crystal	space group	theory	remark	average electron effective mass [m₀]
SnGeSe2	Pmn21	WC	doubtful	0.22